Within GGA-PBEsol, LaNbCo4 in F-43m, No. 216 is found to have a volume per atom of 14 Å^3/atom.
Within GGA-PBEsol, Si13C in Imm2, No. 44 is found to have a volume per atom of 18 Å^3/atom.